r2SCAN+rVV10 gives ZnNpBr6 [P-31m, No. 162] an E_above_hull of 39 meV atom⁻¹, a cohesive energy per atom of 3.28 eV per atom, a theoretical density of 5.12 g/cm^3 and a heat of formation with spin-orbit effects included of -1.335 eV per atom.

r2SCAN+rVV10 gives Ag6NbCl12 [R-3, No. 148] a formation energy of -0.9 eV per atom.